First-principles data

Calculations on the dissociation of adsorbed CH2NCCH into adsorbed CHCNCH and H on Ru(10-11) with rev-vdW-DF2 (remark: this method missed its lab check) yield an activation energy from the adsorbed reactant of 0.74 eV and an energy of the activated complex relative to the reactant in the gas phase of -3.87 eV.